Crystal & Space group & Theory & Remark & Formation energy referenced to the P3m1 phases of AlInN$_{2}$ and ScInN$_{2}$ [meV/atom] \\
\hline
ScAl$_{2}$In$_{3}$N$_{6}$ & P31m, no. 157 & r²SCANh & doubtful: it includes the strain energy of another functional's geometry & -13.52 \\